Computed values

InGaZnO4 in the R3m structure with 25% Ce occupancy of the In positions (dopant density 3.1×10²¹ cm⁻³), Ga and Zn ordered into distinct layers, neutral dopants in a periodic supercell, r2SCAN lattice constants of the pristine crystal
functional: DFT (r2SCAN)
remark: not checked against measurements
mean linear lattice strain if the cell were freed: 1.025 %
lattice strain along c if the cell were freed: -0.192 %
lattice strain perpendicular to c if the cell were freed: 1.634 %
linear lattice strain per dopant density: 3.34 Å³
calculated change in the band gap from the dopants' lattice strain alone: -0.088 eV

hexagonal 2H-WS2 (P63/mmc) with S sites 1% occupied by P (3.7×10²⁰ dopants/cm³), layered bulk crystal, periodically repeated neutral dopants, lattice parameters fixed at the undoped r2SCAN+rVV10 values
functional: r2SCAN+rVV10
remark: not checked against measurements
mean linear lattice strain if the cell were freed: -0.092 %
lattice strain along c if the cell were freed: -0.457 %
lattice strain perpendicular to c if the cell were freed: 0.091 %
linear lattice strain per dopant density: -2.50 Å³
calculated change in the band gap from the dopants' lattice strain alone: -0.025 eV

Si-doped Ge (Fd-3m, 6.8×10²⁰ cm⁻³, 1.56 at.% substitutional Si), periodically repeated neutral dopants, lattice constants fixed at the undoped r2SCAN values
functional: DFT (r2SCAN)
mean linear lattice strain if the cell were freed: -0.073 %
linear lattice strain per dopant density: -1.07 Å³

Si3Ge:Bi (P-4m2, 4.17% of Si sites, [Bi] = 1.5×10²¹ cm⁻³), ordered alloy, periodic array of neutral dopants, site beside 2 Si and 2 Ge, at the undoped r2SCAN lattice, site symmetry mm2
functional: DFT (r2SCAN)
remark: not checked against measurements; another form is close in energy, and other methods may prefer it; rough, as the carriers share unlike valleys
mean linear lattice strain if the cell were freed: 0.738 %
lattice strain along c if the cell were freed: 0.784 %
lattice strain perpendicular to c if the cell were freed: 0.715 %
linear lattice strain per dopant density: 4.90 Å³
calculated change in the band gap from the dopants' lattice strain alone: 0.046 eV

ZnO:Ti (P63mc, [Ti] = 2.6×10²¹ cm⁻³, 6.25% of Zn sites), periodically repeated neutral dopants, lattice constants fixed at the undoped r2SCAN values
functional: DFT (r2SCAN)
remark: not checked against measurements
mean linear lattice strain if the cell were freed: 0.541 %
lattice strain along c if the cell were freed: 0.337 %
lattice strain perpendicular to c if the cell were freed: 0.642 %
linear lattice strain per dopant density: 2.04 Å³
calculated change in the band gap from the dopants' lattice strain alone: -0.020 eV

Ge-doped Si (Fd-3m, 3.9×10²⁰ cm⁻³, 0.781 at.% substitutional Ge), periodically repeated neutral dopants, lattice constants fixed at the undoped r2SCAN values
functional: DFT (r2SCAN)
mean linear lattice strain if the cell were freed: 0.030 %
linear lattice strain per dopant density: 0.77 Å³

3C polytype of SiC (F-43m) with aluminum substituting for 3.12% of the silicon at a dopant density of 1.5×10²¹ cm⁻³, periodically repeated neutral dopants, lattice constants fixed at the undoped r2SCAN values
functional: DFT (r2SCAN)
remark: not checked against measurements
mean linear lattice strain if the cell were freed: 0.177 %
linear lattice strain per dopant density: 1.17 Å³
calculated change in the band gap from the dopants' lattice strain alone: 0.003 eV

InGaZnO4 in the R3m structure with 25% Al occupancy of the Zn positions (dopant density 3.1×10²¹ cm⁻³), Ga and Zn ordered into distinct layers, neutral dopants in a periodic supercell, r2SCAN lattice constants of the pristine crystal
functional: DFT (r2SCAN)
remark: not checked against measurements
mean linear lattice strain if the cell were freed: 0.037 %
lattice strain along c if the cell were freed: -0.323 %
lattice strain perpendicular to c if the cell were freed: 0.217 %
linear lattice strain per dopant density: 0.12 Å³
calculated change in the band gap from the dopants' lattice strain alone: 0.005 eV

GaAs:Se (F-43m, N_Se = 6.9×10²⁰ cm⁻³, 3.12% of As sites), periodically repeated neutral dopants, lattice constants fixed at the undoped r2SCAN values
functional: DFT (r2SCAN)
remark: rough, as the carriers share unlike valleys
mean linear lattice strain if the cell were freed: 0.250 %
linear lattice strain per dopant density: 3.65 Å³

Ga-doped Ge (Fd-3m, 6.8×10²⁰ cm⁻³, 1.56 at.% substitutional Ga), periodically repeated neutral dopants, lattice constants fixed at the undoped r2SCAN values
functional: DFT (r2SCAN)
mean linear lattice strain if the cell were freed: 0.003 %
linear lattice strain per dopant density: 0.05 Å³

hexagonal 2H-WS2 (P63/mmc) with W sites 3.12% occupied by Ta (5.7×10²⁰ dopants/cm³), layered bulk crystal, periodically repeated neutral dopants, lattice parameters fixed at the undoped r2SCAN+rVV10 values
functional: r2SCAN+rVV10
remark: not checked against measurements
mean linear lattice strain if the cell were freed: -0.067 %
lattice strain along c if the cell were freed: -0.677 %
lattice strain perpendicular to c if the cell were freed: 0.238 %
linear lattice strain per dopant density: -1.16 Å³
calculated change in the band gap from the dopants' lattice strain alone: -0.038 eV

F-43m SiGe with [B_Si] = 1.5×10²¹ cm⁻³ (6.25% of Si sites), ordered alloy supercell, periodic charge-neutral doping, pristine r2SCAN lattice constants
functional: DFT (r2SCAN)
remark: not checked against measurements
mean linear lattice strain if the cell were freed: -0.823 %
linear lattice strain per dopant density: -5.62 Å³
calculated change in the band gap from the dopants' lattice strain alone: -0.038 eV

Si3Ge in the P-4m2 structure with 3.12% substitution of Ge by As (3.8×10²⁰ cm⁻³), ordered alloy supercell, periodic charge-neutral doping, pristine r2SCAN lattice constants
functional: DFT (r2SCAN)
remark: not checked against measurements; rough, as the carriers share unlike valleys
mean linear lattice strain if the cell were freed: -0.030 %
lattice strain along c if the cell were freed: 0.057 %
lattice strain perpendicular to c if the cell were freed: -0.073 %
linear lattice strain per dopant density: -0.80 Å³
calculated change in the band gap from the dopants' lattice strain alone: -0.009 eV

SiGe:Sb (F-43m, N_Sb = 7.3×10²⁰ cm⁻³, 3.12% of Si sites), ordered alloy supercell, periodic charge-neutral doping, pristine r2SCAN lattice constants
functional: DFT (r2SCAN)
remark: not checked against measurements
mean linear lattice strain if the cell were freed: 0.271 %
linear lattice strain per dopant density: 3.71 Å³
calculated change in the band gap from the dopants' lattice strain alone: 0.013 eV

InAs:Se (F-43m, N_Se = 6.6×10²⁰ cm⁻³, 3.7% of As sites), neutral dopants in a periodic supercell, undoped r2SCAN+rVV10 lattice parameters
functional: DFT (r2SCAN)
remark: not checked against measurements; rough, as the carriers share unlike valleys
mean linear lattice strain if the cell were freed: 0.263 %
linear lattice strain per dopant density: 3.99 Å³
calculated change in the band gap from the dopants' lattice strain alone: -0.043 eV

SiGe:Sn (F-43m, N_Sn = 8.7×10²⁰ cm⁻³, 3.7% of Ge sites), ordered alloy supercell, periodic charge-neutral doping, pristine r2SCAN lattice constants
functional: DFT (r2SCAN)
remark: not checked against measurements
mean linear lattice strain if the cell were freed: 0.312 %
linear lattice strain per dopant density: 3.60 Å³
calculated change in the band gap from the dopants' lattice strain alone: 0.014 eV

InGaZnO4 (R3m) with Si on 25% of the Zn sites (3.1×10²¹ cm⁻³), crystal with Ga and Zn in separate layers, periodic array of neutral dopants, at the undoped r2SCAN lattice
functional: DFT (r2SCAN)
remark: not checked against measurements
mean linear lattice strain if the cell were freed: 0.449 %
lattice strain along c if the cell were freed: 0.309 %
lattice strain perpendicular to c if the cell were freed: 0.519 %
linear lattice strain per dopant density: 1.46 Å³
calculated change in the band gap from the dopants' lattice strain alone: -0.048 eV

β-Ga2O3 (C2/m) with substitutional Br_O at a concentration of 1.6×10²¹ cm⁻³ (2.78% of O sites), periodic array of neutral dopants, site beside 3 Ga (1 of them tetrahedral), at the undoped r2SCAN lattice
functional: DFT (r2SCAN)
remark: not checked against measurements; forms that distort the whole host were lower
mean linear lattice strain if the cell were freed: 1.015 %
lattice strain along a if the cell were freed: 0.981 %
lattice strain along b if the cell were freed: 0.821 %
lattice strain normal to a and b if the cell were freed: 1.242 %
linear lattice strain per dopant density: 6.40 Å³
calculated change in the band gap from the dopants' lattice strain alone: -0.246 eV

InGaZnO4 in the R3m structure with 25% Sc occupancy of the Zn positions (dopant density 3.1×10²¹ cm⁻³), Ga and Zn ordered into distinct layers, neutral dopants in a periodic supercell, r2SCAN lattice constants of the pristine crystal
functional: DFT (r2SCAN)
remark: not checked against measurements
mean linear lattice strain if the cell were freed: 0.855 %
lattice strain along c if the cell were freed: 0.937 %
lattice strain perpendicular to c if the cell were freed: 0.814 %
linear lattice strain per dopant density: 2.79 Å³
calculated change in the band gap from the dopants' lattice strain alone: -0.101 eV

GaAs (F-43m) with C on 1.56% of the As sites (3.4×10²⁰ cm⁻³), periodic array of neutral dopants, at the undoped r2SCAN lattice
functional: DFT (r2SCAN)
mean linear lattice strain if the cell were freed: -0.312 %
linear lattice strain per dopant density: -9.10 Å³

SiGe (F-43m) with P on 1.56% of the Si sites (3.7×10²⁰ cm⁻³), ordered alloy, periodic array of neutral dopants, at the undoped r2SCAN lattice
functional: DFT (r2SCAN)
remark: not checked against measurements
mean linear lattice strain if the cell were freed: -0.035 %
linear lattice strain per dopant density: -0.94 Å³
calculated change in the band gap from the dopants' lattice strain alone: -0.002 eV

Sn-doped Si (Fd-3m, 7.7×10²⁰ cm⁻³, 1.56 at.% substitutional Sn), periodically repeated neutral dopants, lattice constants fixed at the undoped r2SCAN values
functional: DFT (r2SCAN)
mean linear lattice strain if the cell were freed: 0.311 %
linear lattice strain per dopant density: 4.01 Å³

ZnO:Ge (P6₃mc) with [Ge] = 5.9×10²⁰ cm⁻³ (1.39% of Zn sites), periodically repeated neutral dopants, lattice constants fixed at the undoped r2SCAN values
functional: DFT (r2SCAN)
remark: not checked against measurements
mean linear lattice strain if the cell were freed: 0.144 %
lattice strain along c if the cell were freed: 0.218 %
lattice strain perpendicular to c if the cell were freed: 0.107 %
linear lattice strain per dopant density: 2.45 Å³
calculated change in the band gap from the dopants' lattice strain alone: -0.008 eV

bulk SnO2 (P42/mnm) in which Pb substitutes for 4.17 mol% of the Sn (dopant density 1.1×10²¹ cm⁻³), periodically repeated neutral dopants, lattice constants fixed at the undoped r2SCAN values
functional: DFT (r2SCAN)
remark: not checked against measurements
mean linear lattice strain if the cell were freed: 0.205 %
lattice strain along c if the cell were freed: 0.245 %
lattice strain perpendicular to c if the cell were freed: 0.185 %
linear lattice strain per dopant density: 1.78 Å³
calculated change in the band gap from the dopants' lattice strain alone: -0.073 eV

tungsten-doped In2O3 (Ia-3) with [W_In] = 1.9×10²¹ cm⁻³ (6.25% of that sublattice), periodic array of neutral dopants, site beside 6 O, at the undoped r2SCAN lattice, site symmetry 2
functional: DFT (r2SCAN)
remark: not checked against measurements; another form is close in energy, and other methods may prefer it
mean linear lattice strain if the cell were freed: 0.128 %
linear lattice strain per dopant density: 0.67 Å³
calculated change in the band gap from the dopants' lattice strain alone: -0.022 eV

3C polytype of SiC (F-43m) with phosphorus substituting for 3.7% of the silicon at a dopant density of 1.8×10²¹ cm⁻³, periodically repeated neutral dopants, lattice constants fixed at the undoped r2SCAN values
functional: DFT (r2SCAN)
remark: not checked against measurements
mean linear lattice strain if the cell were freed: -0.160 %
linear lattice strain per dopant density: -0.89 Å³
calculated change in the band gap from the dopants' lattice strain alone: -0.003 eV

β-Ga2O3 (C2/m) with substitutional Lu_Ga at a concentration of 3.2×10²¹ cm⁻³ (8.33% of Ga sites), periodic array of neutral dopants, site beside 6 O, at the undoped r2SCAN lattice
functional: DFT (r2SCAN)
remark: not checked against measurements
mean linear lattice strain if the cell were freed: 1.032 %
lattice strain along a if the cell were freed: 1.056 %
lattice strain along b if the cell were freed: 1.376 %
lattice strain normal to a and b if the cell were freed: 0.663 %
linear lattice strain per dopant density: 3.25 Å³
calculated change in the band gap from the dopants' lattice strain alone: -0.245 eV

bulk SnO2 (P42/mnm) in which F substitutes for 2.08 mol% of the O (dopant density 1.1×10²¹ cm⁻³), periodically repeated neutral dopants, lattice constants fixed at the undoped r2SCAN values
functional: DFT (r2SCAN)
remark: not checked against measurements
mean linear lattice strain if the cell were freed: 0.327 %
lattice strain along c if the cell were freed: 0.410 %
lattice strain perpendicular to c if the cell were freed: 0.286 %
linear lattice strain per dopant density: 2.84 Å³
calculated change in the band gap from the dopants' lattice strain alone: -0.117 eV

InGaZnO4 (R3m) with Hf on 4% of the Ga sites (4.9×10²⁰ cm⁻³), crystal with Ga and Zn in separate layers, periodic array of neutral dopants, at the undoped r2SCAN lattice
functional: DFT (r2SCAN)
remark: not checked against measurements
mean linear lattice strain if the cell were freed: 0.208 %
lattice strain along c if the cell were freed: 0.201 %
lattice strain perpendicular to c if the cell were freed: 0.212 %
linear lattice strain per dopant density: 4.24 Å³
calculated change in the band gap from the dopants' lattice strain alone: -0.024 eV

InAs:C (F-43m, N_C = 5.6×10²⁰ cm⁻³, 3.12% of As sites), neutral dopants in a periodic supercell, undoped r2SCAN+rVV10 lattice parameters
functional: DFT (r2SCAN)
remark: not checked against measurements
mean linear lattice strain if the cell were freed: -0.546 %
linear lattice strain per dopant density: -9.82 Å³
calculated change in the band gap from the dopants' lattice strain alone: 0.090 eV

Si (Fd-3m) with Ge on 3.12% of the Si sites (1.5×10²¹ cm⁻³), periodic array of neutral dopants, at the undoped r2SCAN lattice
functional: DFT (r2SCAN)
mean linear lattice strain if the cell were freed: 0.118 %
linear lattice strain per dopant density: 0.76 Å³

ZnO (P63mc) with Mo on 6.25% of the Zn sites (2.6×10²¹ cm⁻³), periodic array of neutral dopants, at the undoped r2SCAN lattice
functional: DFT (r2SCAN)
remark: not checked against measurements
mean linear lattice strain if the cell were freed: 0.725 %
lattice strain along c if the cell were freed: -0.684 %
lattice strain perpendicular to c if the cell were freed: 1.430 %
linear lattice strain per dopant density: 2.74 Å³
calculated change in the band gap from the dopants' lattice strain alone: -0.006 eV